trigonal ordered Ga0.5Al0.5As [P3m1, #156], neutral missing arsenic atom (site 5 of 6), 48-atom cell | HSE | calculated gap between filled and empty levels 0.000 eV
orthorhombic Sr4Zn3Ga [Pmm2, #25], neutral missing zinc atom (site 1 of 3), 32-atom cell | GGA-PBEsol | density of states within about 0.4 eV of the Fermi level 0.837 states/eV per atom
Zr2CoNiSb2 [I-42d], (110) surface, 4.3 Å film | HISS | calculated band gap 0.00 eV
cubic MgRhCoSi [F-43m, #216] | MACE-MPA-0 (machine-learned potential) | bulk modulus 176 GPa